DFT results

[r2SCAN] tetragonal Au1 In3 Sc4 in P4/mmm: mean atoms-in-molecules (AIM) charge on Sc = 1.37 e, mean atoms-in-molecules (AIM) charge on Au = -1.69 e, mean atoms-in-molecules (AIM) charge on In = -1.27 e
[r²SCAN+rVV10] tetragonal Cd1 Mg1 Te4 Zn2 in I-42m: mean atoms-in-molecules (AIM) charge on Mg = 1.60 e, mean atoms-in-molecules (AIM) charge on Cd = 0.59 e, mean atoms-in-molecules (AIM) charge on Zn = 0.62 e, mean atoms-in-molecules (AIM) charge on Te = -0.86 e
[r2SCAN] trigonal Ba1 Ca3 Sr8 in P-31m: mean atoms-in-molecules (AIM) charge on Ba = 0.28 e, mean atoms-in-molecules (AIM) charge on Ca = -0.21 e
[r²SCAN+rVV10] triclinic C13H10Br2FNO in P-1: mean atoms-in-molecules (AIM) charge on C = 0.19 e, mean atoms-in-molecules (AIM) charge on H = 0.16 e, mean atoms-in-molecules (AIM) charge on O = -1.17 e, mean atoms-in-molecules (AIM) charge on N = -1.36 e, mean atoms-in-molecules (AIM) charge on Br = -0.40 e, mean atoms-in-molecules (AIM) charge on F = -0.69 e
[r2SCAN] tetragonal Al4 Au2 Ca1 Si1 in P4/nmm: mean atoms-in-molecules (AIM) charge on Ca = 1.42 e, mean atoms-in-molecules (AIM) charge on Au = -3.29 e, mean atoms-in-molecules (AIM) charge on Al = 1.77 e, mean atoms-in-molecules (AIM) charge on Si = -1.92 e
[r²SCAN+U] trigonal Ag1 Cl6 Mg1 Mn1 in P-31c: mean atoms-in-molecules (AIM) charge on Ag = 0.79 e, mean atoms-in-molecules (AIM) charge on Mg = 1.74 e, mean atoms-in-molecules (AIM) charge on Mn = 1.55 e, mean atoms-in-molecules (AIM) charge on Cl = -0.68 e
[r²SCAN+rVV10] monoclinic Ac1 Bi1 Cs2 S4 in P2/m: mean atoms-in-molecules (AIM) charge on Cs = 0.79 e, mean atoms-in-molecules (AIM) charge on Bi = 1.37 e, mean atoms-in-molecules (AIM) charge on Ac = 2.06 e, mean atoms-in-molecules (AIM) charge on S = -1.25 e
[r2SCAN] monoclinic Cu1 Rh5 in Cm: mean atoms-in-molecules (AIM) charge on Rh = -0.05 e, mean atoms-in-molecules (AIM) charge on Cu = 0.24 e
[r2SCAN] monoclinic Co1 Ir2 Ni1 in C2/m: mean atoms-in-molecules (AIM) charge on Co = 0.47 e, mean atoms-in-molecules (AIM) charge on Ni = 0.23 e, mean atoms-in-molecules (AIM) charge on Ir = -0.35 e
[r²SCAN+rVV10] triclinic C13H16N4O7 in P-1: mean atoms-in-molecules (AIM) charge on C = 0.73 e, mean atoms-in-molecules (AIM) charge on H = 0.27 e, mean atoms-in-molecules (AIM) charge on O = -1.23 e, mean atoms-in-molecules (AIM) charge on N = -1.33 e
[r2SCAN] tetragonal Mo1 Te4 Ti4 in I4/m: mean atoms-in-molecules (AIM) charge on Ti = 1.16 e, mean atoms-in-molecules (AIM) charge on Mo = -0.51 e, mean atoms-in-molecules (AIM) charge on Te = -1.03 e
[r2SCAN] CoRuAlSi in Pmmm: mean atoms-in-molecules (AIM) charge on Co = -0.86 e, mean atoms-in-molecules (AIM) charge on Ru = -1.78 e, mean atoms-in-molecules (AIM) charge on Al = 2.21 e, mean atoms-in-molecules (AIM) charge on Si = 0.43 e
[r2SCAN] orthorhombic Ga3 La4 Ru1 in Pmm2: mean atoms-in-molecules (AIM) charge on La = 1.16 e, mean atoms-in-molecules (AIM) charge on Ru = -1.29 e, mean atoms-in-molecules (AIM) charge on Ga = -1.12 e
[r2SCAN] NaRu2(P2O7)2 in P-1: mean atoms-in-molecules (AIM) charge on Na = 0.92 e, mean atoms-in-molecules (AIM) charge on Ru = 1.89 e, mean atoms-in-molecules (AIM) charge on P = 3.88 e, mean atoms-in-molecules (AIM) charge on O = -1.45 e
[r2SCAN] orthorhombic Al3 Ir1 Sr1 in Imma: mean atoms-in-molecules (AIM) charge on Sr = 1.34 e, mean atoms-in-molecules (AIM) charge on Ir = -5.38 e, mean atoms-in-molecules (AIM) charge on Al = 1.34 e
[r²SCAN+U] rhombohedral Mo1 Na4 O8 Sc3 in R-3m: mean atoms-in-molecules (AIM) charge on Na = 0.86 e, mean atoms-in-molecules (AIM) charge on Sc = 2.05 e, mean atoms-in-molecules (AIM) charge on Mo = 1.85 e, mean atoms-in-molecules (AIM) charge on O = -1.43 e